First-principles data

Formula & Space group & Method & Result \\
\hline
CaAl$_2$Si$_2$O$_7$(OH)$_2$·H$_2$O & Cmcm & DFT-r2SCAN & 3p-projected electron count per Al site in the occupied bands 0.7; normalized first moment of the occupied Al 3p projected density of states about the VBM -4.14 eV; 1s-projected electron count per H site in the occupied bands 0.3; normalized first moment of the occupied H 1s projected density of states about the VBM -6.63 eV; 3p-projected electron count per Si site in the occupied bands 0.9; normalized first moment of the occupied Si 3p projected density of states about the VBM -4.25 eV \\
chlorogermane & Cmc2$_1$ & r²SCAN+rVV10 & 4s-projected electron count per Ge site in the occupied bands 1.1; normalized first moment of the occupied Ge 4s projected density of states about the VBM -7.68 eV; 4p-projected electron count per Ge site in the occupied bands 2.3; normalized first moment of the occupied Ge 4p projected density of states about the VBM -2.48 eV; 1s-projected electron count per H site in the occupied bands 1.0; normalized first moment of the occupied H 1s projected density of states about the VBM -2.98 eV \\
C$_{12}$H$_8$CuN$_4$O$_2$ & P$\bar{1}$ & r²SCAN+rVV10 & 2p-projected electron count per N site in the occupied bands 3.7; normalized first moment of the occupied N 2p projected density of states about the VBM -4.12 eV; 1s-projected electron count per H site in the occupied bands 0.7; normalized first moment of the occupied H 1s projected density of states about the VBM -6.41 eV \\
GdYBr$_6$ & C2 & r²SCAN+rVV10 & 5d-projected electron count per Gd site in the occupied bands 1.7; 4f-projected electron count per Gd site in the occupied bands 7.1; normalized first moment of the occupied Gd 4f projected density of states about the VBM -3.71 eV; 4d-projected electron count per Y site in the occupied bands 1.7; 4p-projected electron count per Br site in the occupied bands 5.3; normalized first moment of the occupied Br 4p projected density of states about the VBM -1.31 eV \\
Rh$_2$CrAl & Fm$\bar{3}$m & DFT-r2SCAN & 4d-projected electron count per Rh site in the occupied bands 8.4; barycentre of the filled part of the Rh 4d band referenced to the Fermi energy -3.15 eV; 3d-projected electron count per Cr site in the occupied bands 4.8; barycentre of the filled part of the Cr 3d band referenced to the Fermi energy -2.19 eV; 3p-projected electron count per Al site in the occupied bands 2.2; barycentre of the filled part of the Al 3p band referenced to the Fermi energy -3.94 eV \\
potassium hexafluorohafnate & Fm$\bar{3}$m & DFT-r2SCAN & 3p-projected electron count per K site in the occupied bands 6.0; normalized first moment of the occupied K 3p projected density of states about the VBM -9.41 eV; 5d-projected electron count per Hf site in the occupied bands 1.5; normalized first moment of the occupied Hf 5d projected density of states about the VBM -1.91 eV; 2p-projected electron count per F site in the occupied bands 5.6; normalized first moment of the occupied F 2p projected density of states about the VBM -0.90 eV \\
HfTi$_3$Si$_4$ & Pm & DFT-r2SCAN & 5d-projected electron count per Hf site in the occupied bands 3.4; barycentre of the filled part of the Hf 5d band referenced to the Fermi energy -2.79 eV; 3d-projected electron count per Ti site in the occupied bands 3.1; barycentre of the filled part of the Ti 3d band referenced to the Fermi energy -1.98 eV; 3p-projected electron count per Si site in the occupied bands 3.0; barycentre of the filled part of the Si 3p band referenced to the Fermi energy -4.03 eV \\
weissbergite (thallium antimony sulfide) & P$\bar{1}$ & r²SCAN+rVV10 & 6s-projected electron count per Tl site in the occupied bands 1.9; normalized first moment of the occupied Tl 6s projected density of states about the VBM -4.06 eV; 6p-projected electron count per Tl site in the occupied bands 1.0; 5s-projected electron count per Sb site in the occupied bands 1.8; normalized first moment of the occupied Sb 5s projected density of states about the VBM -8.37 eV; 5p-projected electron count per Sb site in the occupied bands 2.4 \\
NaTiVS$_4$ & Cm & DFT-r2SCAN & 3d-projected electron count per Ti site in the occupied bands 2.6; 3d-projected electron count per V site in the occupied bands 3.7; normalized first moment of the occupied V 3d projected density of states about the VBM -2.02 eV; 3p-projected electron count per S site in the occupied bands 4.7; normalized first moment of the occupied S 3p projected density of states about the VBM -3.09 eV \\
Pd$_2$Cu$_5$Au$_5$ & C2/m & DFT-r2SCAN & 4d-projected electron count per Pd site in the occupied bands 9.5; barycentre of the filled part of the Pd 4d band referenced to the Fermi energy -2.58 eV; 3d-projected electron count per Cu site in the occupied bands 9.8; barycentre of the filled part of the Cu 3d band referenced to the Fermi energy -2.42 eV; 5d-projected electron count per Au site in the occupied bands 9.7; barycentre of the filled part of the Au 5d band referenced to the Fermi energy -4.63 eV \\
CrCoRh$_4$Ga$_2$ & P4/mmm & DFT-r2SCAN & 3d-projected electron count per Cr site in the occupied bands 4.8; barycentre of the filled part of the Cr 3d band referenced to the Fermi energy -2.27 eV; 3d-projected electron count per Co site in the occupied bands 7.6; barycentre of the filled part of the Co 3d band referenced to the Fermi energy -2.13 eV; 4d-projected electron count per Rh site in the occupied bands 8.4; barycentre of the filled part of the Rh 4d band referenced to the Fermi energy -2.92 eV \\
Y4ZnN2S & P-6m2 & DFT-r2SCAN & 4d-projected electron count per Y site in the occupied bands 1.8; barycentre of the filled part of the Y 4d band referenced to the Fermi energy -2.76 eV; 3d-projected electron count per Zn site in the occupied bands 9.9; barycentre of the filled part of the Zn 3d band referenced to the Fermi energy -7.21 eV; 2p-projected electron count per N site in the occupied bands 4.1; barycentre of the filled part of the N 2p band referenced to the Fermi energy -3.68 eV \\
YCo$_2$Ga & R$\bar{3}$m & DFT-r2SCAN & 4p-projected electron count per Ga site in the occupied bands 2.8; barycentre of the filled part of the Ga 4p band referenced to the Fermi energy -3.06 eV \\
CaAg$_7$Ga$_5$ & Imm2 & DFT-r2SCAN & 4d-projected electron count per Ag site in the occupied bands 9.8; barycentre of the filled part of the Ag 4d band referenced to the Fermi energy -5.33 eV; 4s-projected electron count per Ga site in the occupied bands 1.2; barycentre of the filled part of the Ga 4s band referenced to the Fermi energy -6.89 eV; 4p-projected electron count per Ga site in the occupied bands 2.6; barycentre of the filled part of the Ga 4p band referenced to the Fermi energy -3.78 eV \\
CsMg$_2$Zn$_2$P$_3$ & P$\bar{4}$m2 & DFT-r2SCAN & 5p-projected electron count per Cs site in the occupied bands 6.0; normalized first moment of the occupied Cs 5p projected density of states about the VBM -8.57 eV; 3d-projected electron count per Zn site in the occupied bands 10; normalized first moment of the occupied Zn 3d projected density of states about the VBM -6.89 eV; 3p-projected electron count per P site in the occupied bands 4.8; normalized first moment of the occupied P 3p projected density of states about the VBM -2.01 eV \\
La$_2$Pd$_6$As$_3$ & P$\bar{6}$2m & DFT-r2SCAN & 5d-projected electron count per La site in the occupied bands 2.0; barycentre of the filled part of the La 5d band referenced to the Fermi energy -3.05 eV; 4f-projected electron count per La site in the occupied bands 0.2; barycentre of the filled part of the La 4f band referenced to the Fermi energy -2.30 eV; 4d-projected electron count per Pd site in the occupied bands 9.2; barycentre of the filled part of the Pd 4d band referenced to the Fermi energy -3.26 eV \\
Bi$_4$Sb$_2$S$_9$ & C2/c & r²SCAN+rVV10 & 3p-projected electron count per S site in the occupied bands 4.7; normalized first moment of the occupied S 3p projected density of states about the VBM -2.31 eV \\
Sr$_4$Al$_5$ & P6$_3$/mmc & DFT-r2SCAN & 3p-projected electron count per Al site in the occupied bands 2.7; barycentre of the filled part of the Al 3p band referenced to the Fermi energy -2.30 eV \\
C$_{31}$H$_{16}$BF$_{13}$N$_2$ & P1 & r²SCAN+rVV10 & 2p-projected electron count per C site in the occupied bands 2.6; normalized first moment of the occupied C 2p projected density of states about the VBM -5.41 eV; 1s-projected electron count per H site in the occupied bands 0.7; normalized first moment of the occupied H 1s projected density of states about the VBM -5.79 eV; 2p-projected electron count per B site in the occupied bands 1.1; normalized first moment of the occupied B 2p projected density of states about the VBM -7.01 eV \\
K$_2$Ti$_3$Cl$_9$ & P$\bar{1}$ & r²SCAN+U+rVV10 & 3p-projected electron count per K site in the occupied bands 6.0; normalized first moment of the occupied K 3p projected density of states about the VBM -13.07 eV; 3d-projected electron count per Ti site in the occupied bands 2.5; normalized first moment of the occupied Ti 3d projected density of states about the VBM -2.12 eV; 3p-projected electron count per Cl site in the occupied bands 5.5; normalized first moment of the occupied Cl 3p projected density of states about the VBM -3.58 eV \\
Cs$_5$IrO$_6$ & C2/m & DFT-r2SCAN & 5p-projected electron count per Cs site in the occupied bands 5.9; barycentre of the filled part of the Cs 5p band referenced to the Fermi energy -8.76 eV; 5d-projected electron count per Ir site in the occupied bands 5.9; barycentre of the filled part of the Ir 5d band referenced to the Fermi energy -5.46 eV; 2p-projected electron count per O site in the occupied bands 5.0; barycentre of the filled part of the O 2p band referenced to the Fermi energy -2.46 eV \\
Tl$_2$ThPuSe$_4$ & P2/m & r²SCAN+rVV10 & 6s-projected electron count per Tl site in the occupied bands 1.9; barycentre of the filled part of the Tl 6s band referenced to the Fermi energy -6.19 eV; 6p-projected electron count per Tl site in the occupied bands 0.9; 6d-projected electron count per Th site in the occupied bands 2.3; 5f-projected electron count per Th site in the occupied bands 0.6; barycentre of the filled part of the Th 5f band referenced to the Fermi energy -3.08 eV \\
LaZrRh$_2$ & P4/mmm & DFT-r2SCAN & 5d-projected electron count per La site in the occupied bands 2.2; barycentre of the filled part of the La 5d band referenced to the Fermi energy -2.27 eV; 4f-projected electron count per La site in the occupied bands 0.2; barycentre of the filled part of the La 4f band referenced to the Fermi energy -1.79 eV; 4d-projected electron count per Zr site in the occupied bands 2.8; barycentre of the filled part of the Zr 4d band referenced to the Fermi energy -3.05 eV \\
NiRh4Ir5 & P4/mmm & DFT-r2SCAN & 3d-projected electron count per Ni site in the occupied bands 8.7; barycentre of the filled part of the Ni 3d band referenced to the Fermi energy -2.12 eV; 4d-projected electron count per Rh site in the occupied bands 8.1; barycentre of the filled part of the Rh 4d band referenced to the Fermi energy -3.43 eV; 5d-projected electron count per Ir site in the occupied bands 7.8; barycentre of the filled part of the Ir 5d band referenced to the Fermi energy -3.67 eV \\
PbRuF6 & P-1 & DFT-r2SCAN & 2p-projected electron count per F site in the occupied bands 5.5; normalized first moment of the occupied F 2p projected density of states about the VBM -4.96 eV \\
Ca$_2$MgIr$_2$Al & Ibam & DFT-r2SCAN & 5d-projected electron count per Ir site in the occupied bands 8.7; barycentre of the filled part of the Ir 5d band referenced to the Fermi energy -2.03 eV; 3p-projected electron count per Al site in the occupied bands 2.2; barycentre of the filled part of the Al 3p band referenced to the Fermi energy -3.77 eV \\
Ca$_2$Co$_2$Rh$_2$IrB$_4$ & Fmmm & DFT-r2SCAN & 3d-projected electron count per Co site in the occupied bands 7.9; barycentre of the filled part of the Co 3d band referenced to the Fermi energy -1.70 eV; 4d-projected electron count per Rh site in the occupied bands 8.3; barycentre of the filled part of the Rh 4d band referenced to the Fermi energy -3.56 eV; 5d-projected electron count per Ir site in the occupied bands 8.0; barycentre of the filled part of the Ir 5d band referenced to the Fermi energy -3.29 eV \\
SrIrAgGe & P4/nmm & DFT-r2SCAN & 4p-projected electron count per Ge site in the occupied bands 3.2; barycentre of the filled part of the Ge 4p band referenced to the Fermi energy -3.58 eV \\
Y2GaSnGe & Pmmn & DFT-r2SCAN & 4d-projected electron count per Y site in the occupied bands 2.1; barycentre of the filled part of the Y 4d band referenced to the Fermi energy -1.95 eV; 4s-projected electron count per Ga site in the occupied bands 1.1; barycentre of the filled part of the Ga 4s band referenced to the Fermi energy -6.52 eV; 4p-projected electron count per Ga site in the occupied bands 2.4; barycentre of the filled part of the Ga 4p band referenced to the Fermi energy -2.69 eV \\
Cu2AsO4 & I41/amd & r²SCAN+U & 2p-projected electron count per O site in the occupied bands 5.0; barycentre of the filled part of the O 2p band referenced to the Fermi energy -5.23 eV \\
Th2Ga2Te & R-3m & r²SCAN+rVV10 & 6d-projected electron count per Th site in the occupied bands 2.9; barycentre of the filled part of the Th 6d band referenced to the Fermi energy -2.69 eV; 5f-projected electron count per Th site in the occupied bands 0.5; barycentre of the filled part of the Th 5f band referenced to the Fermi energy -1.86 eV; 4s-projected electron count per Ga site in the occupied bands 0.9; barycentre of the filled part of the Ga 4s band referenced to the Fermi energy -7.51 eV \\
AuHf$_3$N$_2$ & P6$_3$/mmc & DFT-r2SCAN & 5d-projected electron count per Au site in the occupied bands 9.5; barycentre of the filled part of the Au 5d band referenced to the Fermi energy -5.08 eV; 5d-projected electron count per Hf site in the occupied bands 2.6; barycentre of the filled part of the Hf 5d band referenced to the Fermi energy -3.78 eV; 2p-projected electron count per N site in the occupied bands 4.1; barycentre of the filled part of the N 2p band referenced to the Fermi energy -5.92 eV \\